Calculations on Na2Mo2O7 (Cmce) with G0W0@r²SCAN (with r²SCAN's spin-orbit coupling added) yield a calculated energy of the minimum direct gap above E_g in G₀W₀ with SO coupling of 0.00 eV.

With G0W0@r²SCAN (with r²SCAN's spin-orbit coupling added), we obtain for LiGeBO4 (I-4) a calculated energy of the minimum direct gap above E_g in G₀W₀ with SO coupling of 0.30 eV.